{"compound": "TiCu4", "space_group": "Pnma", "system": "(001) surface, 12.8 Å film", "method": "r2SCAN+rVV10", "DOS within ~0.2 eV of EF [states/eV per atom]": 0.558}
{"compound": "Ba2Sr2Zn", "system": "(001) film, about 13 Å thick (on the ordered crystal's own axes), with Ca for the outermost Sr", "method": "PBEsol", "DOS within ~0.2 eV of EF [states/eV per atom]": 1.321}